Calculated properties

Calculations on the one-dimensional long-period superstructure Cu₃Pd (111) surface (P4/mmm, No. 123) with DFT-r2SCAN yield a work function φ of 4.46 eV.
With DFT-r2SCAN, we obtain for Ga₈Ir₃Dy₃ (Immm, No. 71) a formation energy from the elements of -0.75 eV atom⁻¹.